the nitrogen-on-oxygen substitutional defect in InGaZnO4 (amorphous, 270 K/ps cooling) (at an O site with original Ga–O bonds of 1.83 and 1.99 Å and In–O bonds of 2.21 and 2.45 Å) was studied in HSE06 (remark: a learned potential made the glass; not checked against measurements, and a related check on crystals missed; a single hole may be bound too weakly; one site in one model; may include the glass's own relaxation), where its U_eff equals -0.14 eV.